FeGa2Te4 (P-42m), -3.6% uniaxial strain along [001]; DFT (PBEsol) (remark: not the ground state; without LO-TO splitting); highest zone-center phonon frequency: 236 cm-1
cubic ZrSr₆O₈ (Fm3̄m); vdW-DF3-opt2 (remark: without LO-TO splitting); highest zone-center phonon frequency: 558 cm-1
CaInGaTe2S2 (P1); DFT (r2SCAN) (remark: without LO-TO splitting); highest zone-center phonon frequency: 345 cm-1
monoclinic Al₂CuPt (Cm); SevenNet-0 (machine-learned potential) (remark: without LO-TO splitting); highest zone-center phonon frequency: 351 cm-1
trigonal TiCsO₆Br (P312), on the lattice of CsTiO6I; r2SCAN+D3(BJ) (remark: without LO-TO splitting); highest zone-center phonon frequency: 662 cm-1
beta-WB (Cmcm), -2.4% uniaxial strain along [010]; PET-OMat-S (machine-learned potential) (remark: without LO-TO splitting); highest zone-center phonon frequency: 575 cm-1
monoclinic AgMgF₄ (P2₁/c); SevenNet-l3i5 (machine-learned potential) (remark: without LO-TO splitting); highest zone-center phonon frequency: 446 cm-1
orthorhombic CuGe₂Te₃ (Imm2); PET-OMat-S (machine-learned potential) (remark: without LO-TO splitting); highest zone-center phonon frequency: 155 cm-1